Calculated properties

Q: What does RPBE//rev-vdW-DF2 give for the reaction CH3C(O)2CHC(CH2)O* + O* → CH3C(O)2CHC(CH)O* + OH* on Ir(100) (remark: not checked against measurements)?
A: The reaction energy (each species adsorbed separately) is -0.09 eV.